According to r2SCAN+rVV10, the reaction O-H* + Mo(PhEt)2 → O-Mo(PhEt)(PhEt·H)* (Mo(PhEt)2 = bis(ethylbenzene)molybdenum) at a full inhibitor layer of bis(dimethylamino)dimethylsilane (bound by SiMe2(NMe2)2 + H* → SiC4H12N* + C2H7N; 2.1 per nm²) on amorphous SiO2 with 4.1 OH/nm² (1.45 nm² cell) (remark: one patch of a glass that a learned potential made; the slab has a lower form) has a Bader charge on the reacting O atom in the transition state of -1.45 e, a Bader charge on the reacting H atom in the transition state of 0.46 e, a Bader charge on the reacting Mo atom in the transition state of 1.24 e and a Bader charge on the reacting C atom in the transition state of -0.15 e.